DFT results

According to HSE06, interstitial Rh in alpha-Al2O3 (R-3c) (charge +2, spin 1/2, about Ci symmetry) has a N↑ − N↓ summed over all Al atoms of -0.01 electrons, a N↑ − N↓ summed over all O atoms of 0.29 electrons and a N↑ − N↓ summed over all Rh atoms of 0.71 electrons.